DFT results

InAlGaBP4 (space group Pm)
functional: GFN1-xTB (tight binding)
cell volume per atom: 20.3 Å³ per atom

YAu8Al2 (space group C2/m)
functional: SG4
density of states within about 0.4 eV of the Fermi energy: 0.296 states/eV per atom

Ba-Pd-Cu-Zn compound Ba₄PdCuZn₂ (space group P-6m2, no. 187), (11-20) surface plane, 4.5 Å thick film
functional: r2SCAN
theoretical band gap: 0.00 eV

calcium zinc silicide (CaZnSi) (space group P6₃/mmc, no. 194), neutral Zn antisite on the Ca site (Zn_Ca), 24 atoms/cell
functional: HSE06
remark: doubtful: the average over energy may be far from the value at the Fermi level itself, and can even change the other way
density of states within about 0.4 eV of the Fermi energy: 0.130 states/eV per atom

La-Ir-In compound LaIrIn₄ (space group Pmma, no. 51)
functional: HSE06
theoretical band gap: 0.00 eV

Pt₃HfSe₆Te₂ (space group P3m1, no. 156), substitutional Bi on the Se site (Bi_Se) (site 2 of 6), substitution level 1/18
functional: HSE06+D3(BJ)
density of states within about 0.4 eV of the Fermi energy: 0.200 states/eV per atom

Ag-Cu-Al compound AgCu₂Al₂ (space group P4/mbm, no. 127)
functional: OFR2
density of states within about 0.2 eV of the Fermi energy: 0.260 states/eV per atom

bridgmanite (MgSiO3) (space group Pnma), Pb substituting for Mg, 1 in 8
functional: HSE06
theoretical widest band gap in the vicinity of the Fermi level: 5.053 eV
theoretical gap between the highest occupied and lowest unoccupied levels: 5.053 eV
experiment: undoped MgSiO3 (enstatite, Pbca): band gap = 8.8 eV (300 K, normal-incidence specular reflectance)

ordered Mg₀.₄Cd₀.₆S₀.₆Te₀.₄ (space group Cm, no. 8), neutral Te vacancy (V_Te) (next to 1 Cd and 3 Mg), 30 atoms/cell
functional: r2SCAN
mean outward displacement of first-shell atoms from the defect site: -0.452 Å
largest displacement magnitude among host-lattice atoms: 0.772 Å

ScBr₂I (space group C2/m, no. 12)
functional: PET-OMat-S+D3(BJ) (machine-learned potential)
arithmetic mean of the Voigt and Reuss shear moduli: 7.74 GPa
Young's modulus (Voigt–Reuss–Hill average): 19.94 GPa
ν_VRH: 0.289

Hf-Rh-Au compound Hf₄RhAu (space group P4/mmm, no. 123), neutral Hf vacancy (V_Hf) (12-fold site), relative to the pure elements, supercell of 24 atoms
functional: HSE06
remark: doubtful: it includes the strain energy of another functional's geometry
E_f: 3.79 eV

EuPdGe3 (space group I4mm), (100) surface, 4.4 Å film
functional: HSE06
E_vac − EF: 4.34 eV

Co-Pt-Ni compound CoPt₂Ni₂ (space group R3m, no. 160)
functional: EAM (force field)
arithmetic mean of the Voigt and Reuss shear moduli: 61.14 GPa
Young's modulus (Voigt–Reuss–Hill average): 165.5 GPa
elastic stiffness coefficient c11: 279.4 GPa
elastic stiffness coefficient c12: 150.3 GPa
elastic stiffness coefficient c13: 133.9 GPa
elastic stiffness coefficient c33: 298.7 GPa

zirconium niobium boride (ZrNbB₂) (space group Amm2, no. 38), neutral Nb antisite on the Zr site (Nb_Zr), 28 atoms/cell
functional: v2-sregTM
density of states within about 0.4 eV of the Fermi energy: 0.369 states/eV per atom

Mg-Pd-Ga compound MgPdGa (space group P-62m, no. 189), (10-10) surface plane, 8.5 Å thick film
functional: SOGGA
E_vac − EF: 4.23 eV

Mg-Sc-Sn compound MgSc₂Sn (space group P4/mmm, no. 123), substitutional Sb on the Sn site (Sb_Sn), substitution level 1/8
functional: vdW-DF-C09
density of states within about 0.4 eV of the Fermi energy: 0.984 states/eV per atom

Ru-Ni-Al compound Ru₂NiAl₂ (space group I4mm, no. 107), (1 1 0) surface plane, 4.2 Å thick film
functional: r2SCAN
average nearest-neighbor distance ⟨dNN⟩: 2.442 Å
z_max − z_min of the slab's atomic positions: 2.181 Å
minimum nearest-neighbour distance: 2.369 Å

lanthanum copper oxide (LaCuO₃) (space group R-3c, no. 167), substitutional Er on the La site (Er_La), substitution level 1/8
functional: PBEsol
density of states within about 0.4 eV of the Fermi energy: 0.356 states/eV per atom
spin polarization near EF: -24.15 %
total spin moment per cell: 2.997 μ_B
maximum local spin moment: 2.813 μ_B

manganese nickel sulfide (MnNiS₄) (space group C2/m, no. 12), two-dimensional structure, 1-layer-thick film
functional: r2SCAN
remark: doubtful: it includes the strain energy of another functional's geometry
ΔEf: -0.54 eV atom⁻¹

Ta-W-Mo compound TaW₄Mo (space group P-3m1, no. 164), (11-20) surface plane, 11.2 Å thick film
functional: HSE06
theoretical band gap: 0.00 eV

CuBa₂P₂O₈ (0 0 1) (space group C2/m, no. 12), 6.6 Å thick film
functional: HSE06
remark: not the ground state
average nearest-neighbor distance ⟨dNN⟩: 1.730 Å
z_max − z_min of the slab's atomic positions: 4.472 Å
minimum nearest-neighbour distance: 1.504 Å

Sc-Pt-Cu compound Sc₆PtCu₅ (space group Cmmm, no. 65), (0 1 0) surface plane, 6.8 Å thick film
functional: WC
density of states within about 0.2 eV of the Fermi energy: 0.893 states/eV per atom

InGeI3 (space group Cmcm), Tl substituting for In, 1 in 6
functional: r2SCAN
lattice constant a: 4.392 Å
b: 14.87 Å
unit-cell parameter c: 11.38 Å
mean dopant–neighbour distance over the 8 closest atoms: 3.637 Å
volumetric strain based on volume per atom: 0.265 %

VLi₃S₃Se (space group R3m, no. 160)
functional: SCAN
electron band mass: 2.21 mₑ